{"formula": "N diffusion into the stepped Ru(10-15) surface", "case": "N at 1.0 at./nm², from its strongest binding site on the surface to its strongest within 2.15 Å below it", "xc": "r2SCAN+rVV10 on rescaled rev-vdW-DF2 geometries", "remark": "the same calculation in rev-vdW-DF2 missed its lab check", "overall energy barrier without zero-point correction [eV]": 1.78}
{"formula": "hydroxylated HfO2 (monoclinic) (-111), 2.3 terminal + 2.3 bridging OH/nm^2", "case": "reaction O-H* + SiMe3(OMe) → O-SiMe3* + MeOH (first ligand exchange), surface cell area 1.31 nm²", "xc": "RPBE//r2SCAN+rVV10", "remark": "r2SCAN+rVV10 missed its lab check on barriers; the barrier may be largely the molecule's release from another site; the path ends above the lowest product, and the step's own rise may be far lower; the saddle covers only part of the step", "Ea,overall incl. desorption (largest energy increase from any state to a later one) [eV]": 1.45}